When an O atom (bonded to 1 In, 1 Ga and 2 Zn; 2.82 Å from the defect) at interstitial H (charge -1; as H on metal; nearest metals Zn at 1.7 Å, Zn at 1.7 Å, Zn at 2.5 Å, Zn at 2.7 Å and In at 3.0 Å) in amorphous 2:1:3 indium-gallium-zinc oxide is calculated with HSE06 on r2SCAN geometries (remark: such values missed their lab check; a learned potential made the glass; usually not the lowest form at this charge; includes a lasting rearrangement of the glass), the ¹⁷O quadrupolar coupling constant C_Q is 1.95 MHz.

We ran HSE06 on r2SCAN geometries on an O atom (bonded to 4 In; 3.95 Å from the defect) at interstitial H (charge +1; as a hydroxyl; nearest metals Zn at 2.4 Å, In at 2.8 Å, In at 2.8 Å, In at 2.9 Å and In at 3.2 Å) in amorphous InZnO_x (In/Zn = 2/1) (remark: such values missed their lab check; a learned potential made the glass) and found that its ¹⁷O quadrupolar coupling constant C_Q is -3.05 MHz.

When an O atom (bonded to 1 In and 2 Ga at 1.84 to 2.08 Å) in amorphous In-Ga-Zn oxide (In:Ga:Zn = 3:2:1) (defect-free, quenched sample 3) is calculated with HSE06 on r2SCAN geometries (remark: such values missed their lab check; a learned potential made the glass), the ¹⁷O quadrupolar coupling constant C_Q is 4.23 MHz.

When an O atom (bonded to 2 Ga and 2 Zn; 3.03 Å from the defect) at an O vacancy (charge +2; the missing O was bonded to 2 Ga and 1 Zn; nearest metals Ga at 2.3 Å, Zn at 2.4 Å, Ga at 2.6 Å, Ga at 3.5 Å and Ga at 3.6 Å) in amorphous In-Ga-Zn oxide (In:Ga:Zn = 1:4:1) is calculated with LAK on r2SCAN geometries (remark: such values missed their lab check; a learned potential made the glass; the sign means little, as η is near 1), the ¹⁷O quadrupolar coupling constant C_Q is -2.29 MHz.